r2SCAN meta-GGA predicts that an In atom (bonded to 5 O; 3.17 Å from the defect) at an O vacancy holding one H (charge -1; as H on metal; the missing O was bonded to 2 Ga and 1 Zn; nearest metals Ga at 1.9 Å, Zn at 2.1 Å, Ga at 2.7 Å, Ga at 3.1 Å and Zn at 3.4 Å) in amorphous InGaZnO4 (remark: such values missed their lab check, which had only other elements; a learned potential made the glass; it may ionize in a larger cell; metals trap two of the electrons, and in HSE06 such forms are almost never as stable as charge +1) has a ¹¹⁵In nuclear quadrupole coupling constant (C_Q) of 143 MHz and a ηQ of 0.24.